DFT results

Compound; Space group; Case; Method; Remark; Smallest-magnitude principal value of the ⁶⁷Zn hyperfine tensor [MHz]; Intermediate-magnitude principal value of the ⁶⁷Zn hyperfine tensor [MHz]; Principal component of A(⁶⁷Zn) with the largest absolute value [MHz]
wurtzite ZnO; -; V_{O}-N_{O} complex, charge 0, spin 1/2, about Cs symmetry, nucleus: Zn with 1 N at 1.87 Å and 2 O at 1.96 Å, 3.39 Å from the atom with the most spin; HSE06; "this charge is never the stable one; the isotropic part lacks core polarization"; -13.3; -22.6; -25.4
InGaZnO₄; P2/m, no. 10; Zn_{Ga} center, Ga and Zn ordered in rows, charge 0, spin 1/2, about Cs symmetry, nucleus: Zn with 4 O at 1.94 to 1.98 Å, part of the defect, 2.52 Å from the atom with the most spin; HSE06; the isotropic part lacks core polarization; -15.8; -22.3; -22.8